Calculated properties

| formula | symmetry | theory | result |
|---|---|---|---|
| orthorhombic strontium calcium bromide (Sr2CaBr6) | No. 58 | r2SCAN | energy of formation -2.37 eV per atom |
| GdAgAu | Pnma | r2SCAN | volume 22.1 Å³ per atom |
| orthorhombic strontium nickel copper silicide (SrNi3Cu2Si3) | No. 63 | r2SCAN | energy of formation -0.44 eV per atom |
| ZrOsIr4 | P4/mmm | r2SCAN | density 19.32 g/cm³; energy above competing phases 25 meV/atom; cohesive energy 7.56 eV/atom; states at Fermi level 0.52 per eV per atom |